DFT results

r2SCAN+rVV10 gives monoclinic VTiKO5 in P21/c, monoclinic a bulk elastic modulus of 79 GPa.
r2SCAN gives orthorhombic lithium orthoplumbate in Cmcm, orthorhombic a bulk elastic modulus of 73 GPa.
r2SCAN predicts that hexagonal NiLuAs in P63/mmc, hexagonal (NSP calculation) has a bulk elastic modulus of 123 GPa.
r2SCAN+rVV10 predicts that rhombohedral AuRbBr2 in R-3m, rhombohedral has a bulk elastic modulus of 16 GPa.